formula	case	theory	remark	interfacial Nb–Au contact density (Nb in the film, Au in the electrode) [per nm²]	minimum distance between Nb in the film and Au in the electrode [Å]	average length of interfacial contacts between Nb atoms of the film and Au atoms of the electrode [Å]
tetragonal (P4mm) KNbO3(001) sandwiched between short-circuited Au(001) electrodes	17 cation planes thick, ending in NbO2, fcc Au strained to fit the film, abrupt single-domain model, at the interface that the polarization points away from	r²SCAN+rVV10	not checked against measurements	6.3	2.97	2.97